crystal; space group; functional; result
wadsleyite (Mg₂SiO₄); Imma, #74; r2SCAN; "principal EFG component Vzz at the Si site 3.10 ×10²¹ V/m²; asymmetry parameter η of the Si EFG tensor 0.21"
tetragonal Cs₃BeCl₅; I4/mcm, #140; r²SCAN+rVV10; principal EFG component Vzz at the Be site 0.00 ×10²¹ V/m²
orthorhombic LaAgZn₃; Cmcm, #63; r2SCAN; "principal EFG component Vzz at the La site 2.50 ×10²¹ V/m²; asymmetry parameter η of the La EFG tensor 0.65; La quadrupolar coupling constant CQ (absolute value) 12.5 MHz; highest NQR transition frequency for La 2.55 MHz; principal EFG component Vzz at the Ag site 5.60 ×10²¹ V/m²; asymmetry parameter η of the Ag EFG tensor 0.40"
triclinic CoPO₃F·3H₂O; P-1, #2; r²SCAN+U+rVV10; "principal EFG component Vzz at the P site 7.20 ×10²¹ V/m²; asymmetry parameter η of the P EFG tensor 0.16; principal EFG component Vzz at the F site 16.6 ×10²¹ V/m²; asymmetry parameter η of the F EFG tensor 0.03"